With r2SCAN, we obtain for Nb3Ir (space group Pm-3n) (remark: doubtful: it includes the strain energy of another functional's geometry) a formation energy of -0.49 eV atom⁻¹.